Simulation summary

Crystal & Symmetry & System & Theory & Remark & Result \\
\hline
outward diffusion of N at the Ni/Si-terminated NiSi(010) surface & - & axes b < a < c, the most weakly bound atom of an adsorbed layer of 10.4 N atoms/nm² (6 per cell), with the others left on the surface, from its most stable site up to 2.15 Å deep to that on the surface & BEEF-vdW on rescaled rev-vdW-DF2 geometries & not checked against measurements; a host atom moved far off its site; metastable, as a structure with a displaced host atom lies lower; a lower route may have been missed; a lower minimum on the inner side makes the barrier from there higher; the saddle leads to a state with a displaced host atom & energy barrier for the entire pathway, neglecting zero-point vibrational energy 0.64 eV \\
a-Ga-Zn-O (cation ratio Ga:Zn = 1:1) & - & O atom (bonded to 1 Ga and 2 Zn; 3.38 Å from the defect) at an O vacancy (charge +2; the missing O was bonded to 2 Ga and 2 Zn; nearest metals Ga at 2.2 Å, Zn at 2.4 Å, Zn at 2.5 Å, Ga at 2.6 Å and Ga at 3.2 Å) & r2SCAN meta-GGA & such values missed their lab check; a learned potential made the glass & ¹⁷O NMR quadrupolar coupling parameter C_Q 4.03 MHz; quadrupole asymmetry parameter η 0.10 \\
corundum (Al$_2$O$_3$) & - & La substituting for Al complexed with Si substituting for Al, charge 0, spin 1/2, about C1 symmetry, nucleus: O with 2 Al at 1.71 to 1.80 Å and 1 La at 2.09 Å, 2.35 Å from the atom with the most spin & HSE06 hybrid DFT & this charge is never the stable one & ¹⁷O isotropic hyperfine coupling constant -102 MHz; anisotropic ¹⁷O hyperfine coupling constant b (A∥ = a + 2b) -14.2 MHz; e²qQ/h for ¹⁷O 2.99 MHz; η 0.58; ∫(ρ↑ − ρ↓) dV over the atom's Voronoi cell 0.109 electrons; spin-up minus spin-down s occupation in the atom's PAW sphere 0.011 electrons \\
TiSi$_2$ & Cmcm & Y diffusion via vacancies, on Ti's site, paired with a vacancy of Ti, axes a < c < b, rich limits set by the pure elements or spontaneous vacancies, ignoring other compounds & RPBE on r2SCAN geometries & the same calculation in r2SCAN missed its lab check; an upper bound; diffusion in real samples may be far faster & diffusion activation energy at the equilibrium vacancy concentration under Ti-rich conditions 7.55 eV; diffusion activation energy at the equilibrium vacancy concentration under Si-rich conditions 6.17 eV \\
fluorinated bixbyite Y$_2$O$_3$(111) (3.1 bridging F nm⁻²) & - & recoil ejection of O from the surface, kick along the outward normal to the O atom, which has 3 O-Y bonds to the surface and lies 0.55 Å below the highest atom, 1.94 nm² cell at 0 K & r2SCAN+rVV10 on r2SCAN geometries & not checked against measurements & E$_{removal}$ (neutral O to infinite separation, unrelaxed) 9.70 eV \\
Mo-on-Mo(111) thermal ALD with bis(η5-cyclopentadienyl)dihydridomolybdenum dosed before H$_2$O in each cycle & - & doses: 10 Pa for 2 s then 100 Pa for 10 s, with 5 s purges & a mean-field microkinetic model on optB88-vdW//rev-vdW-DF2 (worse than guessing on published processes) & this model missed its lab check; the precursor already loosens a ligand as it lands; the model has no sink for the precursor's carbon, so any that stays limits growth; no sign that the precursor is stable; saturation is unsure, as dense layers rebuild the surface & highest temperature of the ALD window, scanned from 50 to 400 °C 400 °C \\
unsupported (001) nanosheet comprising 6 cationic layers of m-HfO$_2$ (P21/c) & - & 2×1 cell, bare, doped with 2 Sm for Hf and 1 O vacancy per 53 Å² cell, dopants in the second cation layer & r2SCAN+rVV10 & not checked against measurements; includes a move of the O vacancy to the surface & layer-resolved mean bond-vector change on doping, cation layer 1 from the dopant side 0.72 Å; layer-resolved mean bond-vector change on doping, cation layer 2 from the dopant side 0.33 Å; layer-resolved mean bond-vector change on doping, cation layer 3 from the dopant side 0.15 Å; layer-resolved mean bond-vector change on doping, cation layer 4 from the dopant side 0.07 Å; layer-resolved mean bond-vector change on doping, cation layer 5 from the dopant side 0.04 Å; layer-resolved mean bond-vector change on doping, cation layer 6 from the dopant side 0.03 Å \\
gas-phase reaction WF6 + Si(OH)(OSiH3)3 → W(OH)F5 + SiF(OSiH3)3 & - & second reactant: a molecular model of a lone silanol; surface modeled: silica & ωB97M-V//ωB97X-D3(BJ) & - & Eckart tunnelling factor κ at 100 °C for the highest TS 1; Eckart tunnelling factor κ at 200 °C for the highest TS 1; Eckart tunnelling factor κ at 300 °C for the highest TS 1; Eckart tunnelling factor κ at 400 °C for the highest TS 1 \\